Simulation summary

Ti substituting for one Si atom at a depth of 3.0 Å in Si-terminated NiSi2(111) was studied in r2SCAN+rVV10 on rescaled rev-vdW-DF2 geometries (remark: the same calculation in rev-vdW-DF2 missed its lab check on pure metals), where its substitution energy (Ti taken from solid Ti, Si returned to solid Si) equals -0.70 eV and its segregation energy (from the like site 4.6 Å deep, negative if this site is favored) equals -0.23 eV.